| Compound | System | Theory | Remark | Result |
|---|---|---|---|---|
| VSi2/Si(001) metal-semiconductor junction, with segregated Se | - | r2SCAN with HSE06 band edges | this method failed its lab check | barrier height Φ_Bn 0.48 eV; barrier height Φ_Bp 0.64 eV |
| NiAl(110) coating on La2SiO5(100) (X1 oxyorthosilicate structure) | - | r2SCAN+rVV10 with HSE06 band edges | - | barrier height Φ_Bn 3.25 eV |
| Rh3Te2 on 4H-SiC(000-1) | - | r2SCAN with HSE06 band edges | this method failed its lab check | barrier height Φ_Bn 1.20 eV; barrier height Φ_Bp 1.93 eV |
| monolayer HfS2 on CuZn(110) | - | r2SCAN+rVV10 with HSE06 band edges | this method failed a lab check: a barrier's change between two contacts, against spectra | barrier height Φ_Bn 0.307 eV; barrier height Φ_Bp 1.746 eV |
| tetragonal Mo5Si3(110)/GaSe(0001) [P6_3/mmc] | - | r2SCAN+rVV10 with HSE06 band edges | this method failed a lab check: a barrier's change between two metals on one substrate | barrier height Φ_Bn 0.51 eV; barrier height Φ_Bp 1.28 eV |
| PdSn3/ZnO(10-10) metal-semiconductor junction | - | r2SCAN with HSE06 band edges | this method failed its lab check | barrier height Φ_Bn -0.02 eV; barrier height Φ_Bp 2.52 eV |
| Ru(0001) coating on NaTaO3(001) (orthorhombic perovskite structure) | - | r2SCAN+rVV10 with HSE06 band edges | - | barrier height Φ_Bn 0.48 eV |
| Pd5In3 on AlN(000-1) | - | r2SCAN with HSE06 band edges | this method failed its lab check | barrier height Φ_Bn 3.91 eV; barrier height Φ_Bp 1.70 eV |
| MgIn on c-BN(110) | - | r2SCAN with HSE06 band edges | this method failed its lab check | barrier height Φ_Bn 2.19 eV; barrier height Φ_Bp 3.59 eV |
| tetragonal Mo5Si3(100)/rhombohedral KNdTe2(10-14) | - | r2SCAN+rVV10 with HSE06 band edges | this method failed a lab check: a barrier's change between two metals on one substrate; 4f levels left out | barrier height Φ_Bn 0.03 eV; barrier height Φ_Bp 1.56 eV |
| L12 VRh3(100)/rock-salt MgO(100) | - | r2SCAN+rVV10 with HSE06 band edges | this method failed a lab check: a barrier's change between two metals on one substrate | barrier height Φ_Bn 2.49 eV; barrier height Φ_Bp 4.20 eV |
| N in place of Si at the interface of Ti5Si3(0001) on Si(111) | 1.95×10¹⁴ per cm² | r²SCAN | another sort of site lies lower; a lone dopant may differ; an idealized interface; this method failed its lab check | electron injection barrier at the contact 0.42 eV; p-type Schottky barrier height 0.36 eV |